Within RPBE on rescaled r2SCAN geometries, a freestanding nanowire (growth direction [010], diameter 0.99 nm) of PdSi (palladium silicide) (space group Pnma, no. 62) (18 atoms per unit cell, composition Pd9Si9) is found to have a g(EF), electronic density of states per atom at the Fermi level of 0.376 states/(eV atom).
The recoil ejection of MoN from the surface of clean Mo(110) surface after addition of 3.6 N/nm² (outward normal recoil on the MoN moiety as a whole, bridging ligands shared with neighbours included, surface coordination 10 Mo-Mo/2 N-Mo, Mo 1.08 Å down from the highest atom, 0.84 nm² surface cell, 0 K, 10.93 eV, one trajectory, ejecta defined as the kicked atoms with ligands still bound, less any that have separated) was studied in r2SCAN molecular dynamics, where its normal kinetic energy of the departing fragment at 13.41 fs equals 9.15 eV, its normal kinetic energy of the departing fragment at 26.56 fs equals 6.82 eV, its normal kinetic energy of the departing fragment at 40.89 fs equals 4.97 eV, its normal kinetic energy of the departing fragment at 59.49 fs equals 4.04 eV, its normal kinetic energy of the departing fragment at 78.94 fs equals 3.46 eV and its normal kinetic energy of the departing fragment at 101.29 fs equals 2.12 eV.
O-deficient orthorhombic Pca2_1 Hf0.5Zr0.5O2 with uncompensated vacancies on 1.56% of the O sites ((111) film with εxx = εyy = 0% in the film plane, one Hf16Zr16O63 SQS supercell, homogeneous reversal, former spacer layers carrying the polarization afterwards and former polar layers acting as spacers) was studied in HSE06 on r2SCAN+rVV10 geometries, where its computed Eg (at the transition state) equals 2.31 eV.
Within HSE06 ΔSCF on r2SCAN geometries, Li_Mg–Sc_Mg in B1 MgO (charge 0, atom: Sc with 6 O at 2.06 to 2.15 Å, part of the defect) (remark: such values missed their lab check, which had only other elements) is found to have a Sc 2p XPS chemical shift vs. Sc on the Mg site (q = +1) of -0.48 eV.
The ligand transfer O* + PCl3 → O-PCl2* + Cl*, which hands Cl to a top Zr atom (originally bonded to 6 O) on clean monoclinic ZrO2(-111) surface (surface area of 1.33 nm² per cell) was studied in r2SCAN+rVV10 (remark: other bonds change too), where its difference in zero-point vibrational energy between the product and the separated reactants equals 0.06 eV.
Within r2SCAN meta-GGA, Be_Ga–Li_i in ZB GaAs (charge 0, C3v symmetry, local vibrational mode: the 3rd highest of 4, 2-fold degenerate) (remark: may depend on the cell's size and k-points) is found to have a harmonic wavenumber of 349 cm⁻¹ and a harmonic frequency with ⁶Li replacing ⁷Li at the defect's Li site of 369 cm⁻¹.
the aqueous cleavage of the Al-O bond of Al(OH)2(H2O)-OSi(OH)3 (a cluster model of a silicate of Al) by HBr (3 further explicit waters, etchant at 1 mol/L, its parts already together, a path on which the metal first binds the new group) was studied in r2SCAN-D4/SMD//B3LYP-D4 (remark: this method missed its lab check; includes the metal's uptake of water; the metal may hold too few waters; forms with a further bridge, which can be much lower, were left out), where its ΔGRC relative to isolated reactants (T = 25 °C) equals -36.2 kJ/mol.
Within r2SCAN+rVV10, cation-codoped polar orthorhombic Hf0.5Zr0.5O2 containing Ca (6.25% of cation sites) and Ta (12.5% of cation sites) (0 GPa, one Hf13Zr13Ta4Ca2O64 quasirandom supercell, spatially uniform +P to −P switching, cross-plane oxygen motion through Pbcm) (remark: this method missed its lab check; real films switch at far lower fields) is found to have an intrinsic Ec from the steepest slope of the path (forward) of 16.9 MV/cm and a backward-switching intrinsic Ec, from the steepest gradient of the energy–polarization path of 19.7 MV/cm.
An ordered monolayer of the alcohol C12H26O (R-OH → RO* + H*, R = dodecyl, H* on a surface anion) on uncoated AlN(10-10) substrate (packing density 3.24 molecules/nm², 1 per supercell) was studied in rev-vdW-DF2, where its n(gauche) for the tail bonds equals 0 per cell, its mean number of adsorbate–substrate bonds equals 1 per molecule and its O(molecule)–Al(surface) bond length equals 1.76 angstrom.
Within r2SCAN with half a core hole, an O atom (neighbours Ga at 1.91 Å (which has 4 O), In at 2.12 Å (5 O), In at 2.21 Å (5 O), In at 2.31 Å (6 O); 2.32 Å from the defect) at an O vacancy (charge 0; the missing O was bonded to 4 In; nearest metals In at 1.7 Å, In at 1.9 Å, In at 2.3 Å, In at 2.4 Å and Ga at 3.5 Å) in amorphous InGaO_x (In/Ga = 2/1) (1 eV line broadening, absolute energy scale set by the measured peak of ZnO) (remark: not checked against measurements; a learned potential made the glass; it may ionize in a larger cell) is found to have an absolute height of the 1st of 3 peaks in the oxygen K-edge absorption spectrum of 0.98 Mb, an O K-edge XANES peak height (absolute cross section, 2nd of 3 peaks) of 0.96 Mb and an oxygen K-edge X-ray absorption cross section at peak 3 of 3 of 0.48 Mb.
Within r2SCAN on HSE06 geometries, Sc_Si–V_C in 4H-SiC (space group P63mc, no. 186) (4H polytype, charge -2, spin 1/2, on the hexagonal site of C and the quasi-cubic site of Si, about Cs symmetry, nucleus: C with 4 Si at 1.88 to 1.95 Å, 3.4 Å from the atom with the most spin, mean of 2 alike) (remark: in a test radical the isotropic part was over 25% off the all-electron value) is found to have an isotropic ¹³C hyperfine coupling constant of 64.3 MHz and a b(¹³C) (where A∥ = a + 2b) of 6.00 MHz.
one zirconium atom incorporated in delta-phase Ni2Si at the nickel lattice site 0.7 Å below the (100) surface terminated by nickel (cell edges b₀ < a₀ < c₀) was studied in RPBE on rescaled rev-vdW-DF2 geometries (remark: the same calculation in rev-vdW-DF2 missed its lab check on pure metals; the clean slab may be magnetic), where its formation energy of substitutional Zr on the Ni site, referenced to solid Zr and ferromagnetic solid Ni equals 0.44 eV.
The reaction N-SiH(NMe2)2* + NH3 + NH3 → N-SiH(NH2)(NMe2)* + HNMe2 + NH3 (co-reactant's ligand exchange; following N-H* + SiH(NMe2)3 → N-SiH(NMe2)2* + HNMe2; the grafted Si is bonded to one NH of the surface) on β-Si3N4(0001) with 6.0 NH2 and 6.0 NH per nm² (1.50 nm² cell) was studied in r2SCAN+rVV10 (remark: so low a frequency is only rough), where its lower bound on the imaginary frequency of the transition state equals 139 cm⁻¹.
Within ωB97M-V//PBE0-D3(BJ), the gas-phase reaction [IrCl(PF3)2]2 → 2 IrCl(PF3)2 (remark: not checked against measurements) is found to have a 298 K dissociation enthalpy of 238.9 kJ/mol, a ΔG_rxn at 298 K and 1 bar of 179 kJ/mol, a ΔG_rxn at 500 K and 1 bar of 137 kJ/mol and a ΔG_rxn at 700 K and 1 bar of 95 kJ/mol.
Within PBEsol on HSE06 geometries, Sc_Hf–H_i in ferroelectric orthorhombic HfO2 (charge -1, spin 1/2, about C1 symmetry, nucleus: O with 4 Hf at 2.11 to 2.27 Å, 2.7 Å from the atom with the most spin) (remark: this charge is never the stable one; the electron may be partly the host's own; the sign means little, as η is near 1) is found to have a nuclear quadrupole coupling constant of ¹⁷O of -1.10 MHz.
the product complex of the gas-phase ligand exchange Ru(C2H5)Cp(CO)2 + TiCl4 → RuCpCl(CO)2 + Ti(C2H5)Cl3 (spin singlet) was studied in PW6B95-D3(BJ)//ωB97X-D3(BJ) (remark: not checked against measurements), where its enthalpy change from the free reactants at 298 K equals 7.2 kJ/mol.
Within HSE06 hybrid DFT, Si on B's site next to a vacancy of B in BN (space group F-43m) (charge 0, spin 1, about Cs symmetry, nucleus: B with 4 N at 1.52 to 1.58 Å, 1.52 Å from the atom with the most spin) is found to have an e²qQ/h for ¹¹B of 0.34 MHz, an electric field gradient asymmetry parameter of 0.87, a local spin population from Voronoi analysis of -0.007 electrons, a s-projected spin magnetization within the atom's PAW sphere of -0.004 electrons and a spin-up minus spin-down p occupation in the atom's PAW sphere of -0.013 electrons.
Within r2SCAN on HSE06 geometries, Cr_Si in sinoite (Si2N2O) (charge 0, spin 1, about C1 symmetry, nucleus: Si with 1 O at 1.62 Å and 3 N at 1.72 Å, 3.06 Å from the atom with the most spin) (remark: the isotropic part lacks core polarization) is found to have an isotropic hyperfine interaction with the ²⁹Si nucleus of -13.3 MHz and an axial spin-dipolar term b of the ²⁹Si A-tensor (A∥ = a_iso + 2b) of -1.18 MHz.
the second intermediate in the aqueous cleavage of the Si-O bond of Si(OH)F2-OSi(OH)3 (a cluster model of SiO2) by F⁻ with NH4⁺ (3 further explicit waters, etchant at 1 mol/L, its parts already together, associative path; at this point: adduct) was studied in B3LYP-D4/C-PCM, where its Si–O distance to the leaving group equals 1.720 angstrom.
An N atom (bonded to 3 Si, and to Ta of the surface) of intact adsorbed trisilylamine on bare cubic TaN(100), distorted (coverage 0.65 per nm²) was studied in r2SCAN on r2SCAN+rVV10 geometries (remark: the thin slab distorts; the surface is metastable, as it has a lower form; at best metastable, as a reacted form is lower; a bond of the surface opens), where its initial-state Bader charge of N (no core hole) equals -2.23 e, its net Bader charge of the core-ionized nitrogen atom, core-hole charge included equals -1.72 e and its number of electrons gained by the adsorbate on core-hole formation from Bader analysis, which overestimates the charge transfer equals 0.52.
Within HSE06 ΔSCF on r2SCAN+rVV10 geometries, a surface Ti atom (bonded to 4 O, and to O of the adsorbate; 1.5 Å below the adsorbate-free surface's top heavy atom) beside the adsorbed product of the step OH* + EtOH → OEt* + H2O on hydroxylated anatase TiO2(001) surface (4.7 terminal OH/nm²) (θ = 0.78 nm⁻²) (remark: the real surface's full reconstruction is left out; its calibration, in a metal, may not carry over; the product may have lower forms; less sure for a transition metal in a compound) is found to have a BE(Ti 2p3/2) relative to E_vac of the surface prior to adsorption (single-line experimental calibration) of 463.41 eV.
Within r2SCAN meta-GGA, Zn_Si–Zn_Si in diamond cubic Si (total spin moment of 2 μB in the 0 charge state and 1 μB in the -1 charge state) (remark: the spin is unsure; a lower electronic state was found; such energies were too low in their lab check) is found to have a photon energy of vertical emission on electron capture at charge 0, if radiative of 0.60 eV, a vertical photoionisation energy for electron release from charge state -1 of 0.65 eV, a vertical optical emission energy, defect to valence band, charge -1 before capture of 0.12 eV and a Franck-Condon photoionization energy for hole release from charge 0 of 0.18 eV.
An ordered monolayer of the phosphonic acid C6H7O3P (R-PO(OH)2 → RPO3H* + ½ H2, R = phenyl) on bare ZrN(100) (4.77 molecules per nm², 2 per cell) was studied in r2SCAN+rVV10 on rev-vdW-DF2 geometries (remark: not checked against measurements), where its ΔE_rxn per molecule (vs uncoated surface + gas, negative if favourable) equals -4.52 eV and its bare-surface work function Φ0 equals 2.31 eV.
Within HSE06 hybrid DFT, N in place of O with additional H near the interface of amorphous SiO2 atop amorphous InGaZnO4 in model 2 (a-SiO2 side of interface 1, d = 1.8 Å) (remark: one site in one model; a metastable level; the passivant doesn't stay bonded at the defect; includes a wider rearrangement of the stack; an unsure charge correction; its depth differs with its charge; this method missed its lab check) is found to have an ε(+4/+3) − E_VBM, a-InGaZnO4 of 1.17 eV.
Within rev-vdW-DF2, the reaction Ru(C6H6)(tmm)* → Ru(tmm)* + C6H6* on Ru(0001) precovered with 10.1 O per nm² (1.59 nm² cell, tmm: trimethylenemethane) (remark: this method missed its lab check on clean surfaces' barriers; the path may rise further; only an estimate, as no saddle converged) is found to have an activation energy (Ea) relative to the adsorbed reactant state of 0.71 eV and an Ea,app (from the gas-phase reactant) of -0.35 eV.
Li_Ga–Si_Ga in wurtzite GaN (charge 0, Cs symmetry, local vibrational mode: the 4th highest of 11, mainly a stretch of N-Si) was studied in r2SCAN meta-GGA (remark: may lie within the host's longitudinal optical band), where its harmonic vibrational frequency shift on substituting ³⁰Si for the defect's ²⁸Si equals -4.4 cm⁻¹.
An O atom (bonded to 1 In, 1 Ga and 2 Zn; 3.12 Å from the defect) at interstitial H (charge -1; as H on metal; nearest metals In at 2.0 Å, In at 2.0 Å, Zn at 2.6 Å, Zn at 3.0 Å and Ga at 3.2 Å) in amorphous In-Ga-Zn oxide (In:Ga:Zn = 5:1:3) was studied in LAK on r2SCAN geometries (remark: such values missed their lab check; a learned potential made the glass; usually not the lowest form at this charge), where its ¹⁷O quadrupolar coupling constant C_Q equals -2.44 MHz.
Within DD-RSH-CAM, Pt on Hf's site in HfZrO4 (space group P21) (an ordered alloy) (remark: spin-orbit coupling matters here, and is left out; less sure for a partly filled d or f shell) is found to have a transition level (2-/4-) above Ev of 4.75 eV and a transition level (2-/4-) below Ec of 1.97 eV.
Within r2SCAN meta-GGA, an O atom (bonded to 4 In; to 3 In without the defect; 3.47 Å from the defect) at an O vacancy with one H 3.7 Å away (charge -1; as H on metal; the missing O was bonded to 2 In and 2 Zn; the metals nearest to the vacant site are Zn at 1.8 Å, In at 2.0 Å, Zn at 2.3 Å, In at 2.7 Å and In at 3.4 Å) in amorphous In-Ga-Zn oxide (In:Ga:Zn = 5:1:6) (remark: not checked against measurements; a learned potential made the glass; it may ionize in a larger cell; metals trap two of the electrons, and in HSE06 such forms are almost never as stable as charge +1; without the cell's charged background, about 0.2 eV higher per unit of positive charge; with the core hole its sign may differ) is found to have a ΔEB(O 1s, initial state) with respect to the pristine-film O average of -0.34 eV and an initial-state O 1s core-level binding energy shift relative to the same atom in the defect-free structure of -0.12 eV.
the reaction HCN* → CN* + H* on Al-terminated D023-ZrAl3(110) was studied in rev-vdW-DF2, where its dTS(C-H), breaking bond equals 1.97 angstrom, its abs(ν_imag) at the TS, rigid slab equals 671 cm⁻¹, its net charge on the adsorbate at the saddle point (Bader partitioning) equals -2.70 e and its ΔZPE‡ (forward) equals -0.15 eV.
Within r2SCAN+rVV10, an MFM capacitor at V = 0 (film: Pca21 ZrO2 (001), both electrodes: W (110)) (8 cation planes thick, bcc W strained to fit the film, abrupt single-domain model, polarization counted from cubic fluorite, with 1/2 H added for each outermost cation at its top interface, polarized away from the top interface, planes counted from the interface that the polarization points away from) (remark: not checked against measurements) is found to have an average Bader charge of the cations in cation plane 1 of 2.49 e, an average Bader charge of the cations in cation plane 2 of 2.68 e, an average Bader charge of the cations in cation plane 3 of 2.68 e, an average Bader charge of the cations in cation plane 4 of 2.68 e, an average Bader charge of the cations in cation plane 5 of 2.68 e and an average Bader charge of the cations in cation plane 6 of 2.68 e.
The etch step (*O)3SiF + H2O(g) → (*O)2SiF(OH) + *OH (H2O breaking the Si-O back bond) on (10-10) α-quartz SiO2 bearing 7.6 vicinal OH groups per nm² (simulation cell of 1.31 nm²) was studied in rev-vdW-DF2//r2SCAN+rVV10 (remark: not checked against measurements), where its energy change on adsorption of the intact reactant (negative if bound) equals -0.77 eV, its product energy relative to the separated reactants equals -0.29 eV and its reaction energy from separated reactants to product at the most favorable site found equals -0.43 eV.